Computed values

ZnTi (P4/mmm), (1 0 1) surface, 18.0-Å-thick slab
functional: MS-B86bl
work function Φ: 4.21 eV

Hf2ZrSe6, neutral Se vacancy (next to 3 Hf) in a sheet, 27-atom cell
functional: LAK
remark: doubtful
work function Φ: 4.68 eV

TiSi2-type Al₂Ru, (1 0 0) surface, 5.9-Å-thick slab
functional: r²SCAN
work function Φ: 4.46 eV

Ni₈ScP₂ (C2/m), (0 0 1) surface, 20.2-Å-thick slab
functional: r2SCAN+rVV10
work function Φ: 4.67 eV

PdPt₂B (Cmcm), (1 1 0) surface, 9.7-Å-thick slab
functional: HSE
work function Φ: 5.28 eV

Te (Pm-3m), (3 1 1) surface, 10.5-Å-thick slab
functional: GGA-PBEsol
work function Φ: 4.79 eV
lab value: Te (A8, P3121): work function 4.76 eV (photoelectric)

RhIr2Te6 (C2/m), (100) surface, 10.0 Å film
functional: TASK
work function Φ: 4.65 eV

Ru₂HfGe (Fm-3m), (1 1 0) surface, 6.6-Å-thick slab
functional: BLYP
work function Φ: 3.66 eV